DFT results

Y5PdCu4 (P4/mmm)
functional: DFT (r2SCAN)
nearest neighbours (Y–Cu): 3.00 Å
nearest neighbours (Y–Pd): 3.02 Å

TaRuIrGa (I-4m2)
functional: DFT (r2SCAN)
nearest neighbours (Ru–Ga): 2.70 Å
nearest neighbours (Ta–Ir): 2.70 Å
nearest neighbours (Ta–Ru): 2.70 Å

SrAg5Al7 (Imm2)
functional: DFT (r2SCAN)
nearest neighbours (Ag–Al): 2.64 Å
nearest neighbours (Al–Al): 2.64 Å
nearest neighbours (Ag–Ag): 2.74 Å
nearest neighbours (Sr–Al): 3.26 Å

Cs2RbLaF6 (P21/c)
functional: DFT (r2SCAN)
nearest neighbours (La–F): 2.33 Å
nearest neighbours (Rb–F): 2.75 Å
nearest neighbours (Cs–F): 2.98 Å

Co2Pd6Cu (Fmmm)
functional: DFT (r2SCAN)
nearest neighbours (Co–Pd): 2.61 Å
nearest neighbours (Pd–Cu): 2.61 Å

CsPu(AsO4)2 (P-3)
functional: r2SCAN+U
nearest neighbours (As–O): 1.63 Å
nearest neighbours (Pu–O): 2.14 Å
nearest neighbours (Cs–O): 3.24 Å

Mg6Rh5Ga (Immm)
functional: DFT (r2SCAN)
nearest neighbours (Mg–Rh): 2.61 Å
nearest neighbours (Mg–Ga): 2.80 Å

CaTeO3 (P21/c)
functional: DFT (r2SCAN)
nearest neighbours (Te–O): 1.85 Å
nearest neighbours (Ca–O): 2.22 Å